First-principles data

Crystal	System	Functional	Remark	Result
CoSi2(111) (bare, Si-Co-Si termination)	N atom (bonded to 2 C and Ta; N-C 1.45 to 1.46 Å, N-Ta 1.98 Å) of intact adsorbed Ta(NMe2)5, areal coverage of 0.91 per square nanometer	r2SCAN ΔSCF on r2SCAN+rVV10 geometries	not checked against measurements; at best metastable, as a reacted form is lower	initial-state part of the N 1s shift (relative to N bonded to 2 C and Ta in gaseous Ta(NMe2)5, a mean over 5 such atoms, after adding the adsorbate-free surface's work function) 2.71 eV
clean (-111) face of ZrO2 in the monoclinic phase	N atom (bonded to N) of intact adsorbed N2O, areal coverage of 0.75 per square nanometer	r2SCAN ΔSCF on r2SCAN+rVV10 geometries	not checked against measurements	N 1s BE shift due to initial-state effects (reference: N attached to one N in an isolated N2O molecule) 0.86 eV
Si(100)-(2×1), with one OH and one H on each dimer, and every OH on the same side of the row	N atom (in a molecule with no bond to the surface; bonded to N and C; accepting an H bond from O) of intact adsorbed benzotriazole, coverage 0.85 per nm²	r2SCAN ΔSCF on r2SCAN+rVV10 geometries	not checked against measurements; the surface is metastable, as it has a lower form	initial-state part of the N 1s shift (relative to N bonded to N and C in gaseous benzotriazole) 1.09 eV
Ir(111), with a quarter layer of O in fcc hollows (2×2)	N atom (in C3H9AlN; bonded to 3 C and Al) of reacted AlH3(NMe3) (split into C3H11AlN (on Ir and O) and H (on Ir)), coverage 0.98 per nm²	r2SCAN ΔSCF on r2SCAN+rVV10 geometries	not checked against measurements; other products may be lower	initial-state part of the N 1s shift (relative to N bonded to 3 C and Al in gaseous AlH3(NMe3), after adding the adsorbate-free surface's work function) 2.34 eV
amorphous Si2N2O terminated with 1.7 NH2, 3.4 OH and 3.4 NH per nm²	surface N atom (bonded to 2 Si, and to O of the adsorbate; 3.4 Å below the adsorbate-free surface's top heavy atom) beside reacted O2 (split into O (on N) and O (on Si)), areal coverage of 0.85 per square nanometer	r2SCAN ΔSCF on r2SCAN+rVV10 geometries	its lab check passed, but had no case like this; one small patch, and a learned potential made the glass; the surface is metastable, as it has a lower form; other products may be lower	initial-state contribution to the N 1s core-level shift relative to the substrate peak 2.44 eV
Al0.25Ga0.75N/GaN(0001) with the Al0.25Ga0.75N coherently strained to the substrate	N atom (bonded to 4 Ga at 1.94 to 1.96 Å; 3.2 Å from the defect's centre; 6.1 Å into the GaN from the interface at the N face (000-1) of GaN) at an N vacancy (charge 0; spin moment 1 μB; 6.2 Å into the GaN from the interface at the N face (000-1) of GaN) in a stack	PBEsol ΔSCF on HSE06 geometries	atoms' shifts narrowly missed their lab check; one small model of the interface; the alloy is an ordered stand-in	initial-state N 1s binding energy shift relative to the same atom in the defect-free structure 0.03 eV; N 1s chemical shift due to final-state effects, relative to the same atom in the defect-free system -0.16 eV
Si3N4/GaN (polar faces)	N atom (bonded to 2 Si at 1.73 Å and 1 Ga at 1.94 Å; 2.6 Å from the defect's centre; 1.2 Å into the amorphous Si3N4 from the interface at the Ga face (0001) of GaN) at an N vacancy (charge 0; spin moment 1 μB; 3.4 Å into the amorphous Si3N4 from the interface at the Ga face (0001) of GaN) in a stack	PBEsol ΔSCF on HSE06 geometries	atoms' shifts narrowly missed their lab check; one small model of the interface	initial-state N 1s binding energy shift relative to the same atom in the defect-free structure 0.36 eV; N 1s chemical shift due to final-state effects, relative to the same atom in the defect-free system -0.21 eV